Simulation summary

ScGa5N6 in Cm by GGA-PBE (remark: doubtful: it includes the strain energy of another functional's geometry) => formation energy from the elements -0.61 eV/atom